Calculated properties

With PBEsol ΔSCF on r2SCAN+rVV10 geometries, we obtain for a C atom (in a molecule with no bond to the surface; bonded to 3 H and Si; one of 3 alike) of intact adsorbed SiMe3(NEt2) on (0001)-oriented α-Al₂O₃ with its surface hydroxylated to 15.3 bridging OH per nm² (0.73 nm⁻² coverage) (remark: not checked against measurements) a core-level C 1s binding-energy shift (relative to C bonded to 3 H and Si in gaseous SiMe3(NEt2)) of -0.64 eV.